Calculated properties

| crystal | symmetry | method | result |
|---|---|---|---|
| PtK2Cl4 | P4/mmm, #123 | DFT-HSE06 | calculated VBM–CBM gap 3.29 eV |
| perovskite HfBaS3 | - | DFT-PBE | calculated direct band gap 1.28 eV |